Computed values

| crystal | space group | case | functional | remark | result |
|---|---|---|---|---|---|
| the gas-phase dissociative electron attachment e⁻ + CH2(SiMe3)2 → (CH3)3SiCH2Si(CH2)(CH3)2 + H⁻ | - | parent molecule: bis(trimethylsilyl)methane | B2GP-PLYP-D3(BJ)//ωB97X-D3(BJ) | not checked against measurements | reaction threshold energy from thermochemistry at 0 K 3.70 eV |
| gas-phase reaction Hf(NMe2)3(NEtMe) → Hf(NMe2)3 + NEtMe | - | - | a collision-limit estimate on CCSD(T)//PBE0-D3(BJ) | not checked against measurements | upper-limit estimate of log10(k∞ / s⁻¹) at T = 200 °C -24.0; upper-limit estimate of log10(k∞ / s⁻¹) at T = 300 °C -16.4; upper-limit estimate of log10(k∞ / s⁻¹) at T = 400 °C -11.0 |
| Bi2CoHf6 | No. 189 | DFT-r2SCAN optimised crystal structure | LAK + Boltzmann transport with a constant mean free path | not checked against measurements | Δρ⊥/ρ0 (orbital, averaged over three axes, Bλ = 100 T·nm) 0.66 %; Δρ⊥/ρ0 (orbital, averaged over three axes, Bλ = 1000 T·nm) 27 %; longitudinal orbital MR (three-axis average, field × mean free path = 100 T nm) 0.40 %; longitudinal orbital MR (three-axis average, field × mean free path = 1000 T nm) 19 % |
| gas-phase dissociative electron attachment e⁻ + MoMeF4 → MoMeF3 + F⁻ | - | - | B2GP-PLYP-D3(BJ)//ωB97X-D3(BJ) | not checked against measurements | reaction threshold energy from thermochemistry at 0 K 0.74 eV |
| gas-phase dissociative electron attachment e⁻ + SiCp → Si⁻ + Cp | - | - | r²SCAN-D4//ωB97X-D3(BJ) | not checked against measurements | reaction threshold energy from thermochemistry at 0 K 1.53 eV |
| SnNiSc | No. 62 | r2SCAN-optimized geometry with lattice parameters b < a < c | LAK + Boltzmann transport with a constant mean free path | the same calculation in r2SCAN missed its lab check; so anisotropic that a polycrystal's value can lie far from the mean | apparent charge-carrier density from the modulus of the mean Hall constant at 295 K 1.74 ×10²² cm⁻³; carrier Hall mobility normalised to a mean free path of 1 nm at 295 K 2.00 cm² V⁻¹ s⁻¹ |
| HBr-covered rutile TiO2(110) (2.6 HBr/nm², initially bare) | - | cell area 1.15 nm² | r²SCAN+rVV10 | sensitive to the slab's thickness | avg. Bader partial charge prior to modification, surface O binding 1 added H -1.04 e; mean net atomic charge (Bader) after modification, surface O with 1 added H neighbors -1.23 e; average initial length of the O–Ti back bonds left unbroken by the modification, for surface O atoms that bond to 1 added H 1.818 Å; avg. O-Ti back bond length, modified surface, intact bonds, surface O with 1 added H 1.998 Å |
| charge-compensated Be-doped tetragonal ZrO2 (P42/nmc) with Be on 6.25% of cation sites and vacancies on 3.12% of O sites | - | unstressed, disorder represented by a single Zr30Be2O62 quasirandom cell | HSE06 | not checked against measurements; the tetragonal cell is distorted, and is tetragonal only on average | theoretical VBM–CBM gap (counting any defect levels) 5.63 eV |
| InGaZnO4 | P2/m | N on O's site next to N on O's site, Ga and Zn ordered in rows, charge +2, C1 symmetry, local vibrational mode: the only one, mainly a stretch of N-N | RPBE at r²SCAN's lattice | its lab check passed, but had no case like this; the ground state's spin is unsure | harmonic vibrational frequency 1314 cm^-1 |
| hydroxylated monoclinic HfO2(-111), with 2.3 terminal OH and 2.3 bridging OH per nm² | - | C atom (in C9H24HfN3O3; bonded to 2 H, N and C; one of 2 alike) of the adsorbed product of the step O-Hf(NEtMe)3* + O3 → O-Hf(NEtMe)2(NMeCHMe-OOOH)* (earlier: Hf(NEtMe)4 binds at O-H and loses NEtMe as HNEtMe), coverage 0.76 per nm² | r²SCAN ΔSCF on r²SCAN+rVV10 geometries | its lab check passed, but had no case like this; the product may have lower forms | C 1s BE (vs. E_vac of the adsorbate-free surface, one-point calibration to experiment) 290.74 eV |
| SiO2(101) (α-cristobalite, 4.9 single silanols/nm²) | - | reaction O-SiH2(NEt2)* + NH2 → O-SiH(NEt2)* + NH3 (hydrogen abstraction by a radical; following O-H* + SiH2(NEt2)2 → O-SiH2(NEt2)* + HNEt2; the grafted Si is bonded to one O of the surface), simulation cell of area 1.63 nm² | HSE06-D3(BJ)//r²SCAN+rVV10 with a ωB97M-V cluster correction | not checked against measurements | reaction energy from separated reactants to separated products -0.70 eV; reaction energy ΔEr before product desorption, referenced to the separated reactants -1.23 eV; energy of desorption of the volatile reaction product 0.53 eV |
| the reaction cyclo[C(O)CH2CHCHCHCHCHCH]* + O* → cyclo[C(O)CHCHCHCHCHCHCH]* + OH* on Cu(111) | - | - | harmonic transition-state theory on r²SCAN+rVV10//rev-vdW-DF2 | the same calculation in rev-vdW-DF2 missed its lab check on barriers | log10 of the forward rate constant in site⁻¹ s⁻¹ at 200 °C and unit coverages 5.4; log10 of the forward rate constant in site⁻¹ s⁻¹ at 300 °C and unit coverages 6.8; log10 of the forward rate constant in site⁻¹ s⁻¹ at 400 °C and unit coverages 7.7; base-10 logarithm of the per-site reverse rate constant in s⁻¹ at 300 °C and unit coverages 1.8 |